DFT results

r2SCAN predicts that Mg2BeAsBr3 (P-3m1) has a crystallographic density Dx of 3.77 g/cm3, a signed distance to the hull of all other phases (positive above) of 4 meV per atom and a cohesive energy per atom of 3.27 eV/atom.